{"compound": "Zn and Zr co-doped wurtzite GaN (16.7% and 16.7% of cation sites, respectively)", "system": "(0001) growth plane, +2% biaxial strain, disorder represented by a single quasi-random Ga32Zn8Zr8N48 supercell", "method": "r2SCAN+rVV10", "volumetric mass density [g/cm³]": 5.839, "effective polar phonon frequency perpendicular to c [1/cm]": 493, "effective polar phonon frequency for E ∥ c [1/cm]": 392}
{"compound": "Ta,N-codoped t-HfO2 (P42/nmc) with 3.12% Ta on the cation sublattice and 1.56% N on the anion sublattice", "system": "stress-free, Hf31TaO63N SQS supercell, one configuration", "method": "r2SCAN+rVV10", "remark": "the tetragonal cell is distorted, and is tetragonal only on average; the atoms moved further after the cell was relaxed, which leaves some stress", "volumetric mass density [g/cm³]": 10.526}
{"compound": "solid Ti2(C6H15NSi)2(NMe2)4 (C6H15NSi has SMILES CC(C)(C)[Si](C)(C)[N-2])", "system": "crystal of discrete molecules packed in P21/c, 2 f.u. in the primitive cell", "method": "rev-vdW-DF2", "mass per unit volume [g/cm³]": 1.173, "length of the unique-axis lattice vector [Å]": 13.272, "frequency of the lowest optical mode at the Γ point [1/cm]": 28}
{"compound": "Sc-doped polar orthorhombic ZrO2 (Pca2₁) with Sc on 6.25% of cation sites and charge-compensating vacancies on 1.56% of O sites", "system": "(111) growth plane, -1% biaxial strain, disorder represented by a single quasi-random Zr30Sc2O63 supercell", "method": "r2SCAN+rVV10", "volumetric mass density [g/cm³]": 5.937, "effective frequency of the polar phonons [1/cm]": 312}